Computed values

r²SCAN predicts that the Cᵢ-Oᵢ associate in 4H-silicon carbide (4H polytype, charge 0, C1 symmetry, local vibrational mode: the 4th highest of 6) (remark: may lie within the host's longitudinal optical band) has a fraction of the mode's kinetic energy on a nearby C atom of 0.21, a kinetic energy fraction of the mode localized on a C neighbor at 1.48 Å from the defect O of 0.17, an E_kin(atom)/E_kin(mode) for one C at 1.52 Å from the defect C of 0.15, a mode kinetic energy fraction on the defect C of 0.12 and a kinetic energy fraction of the mode localized on a Si neighbor at 1.72 Å from the defect C of 0.08.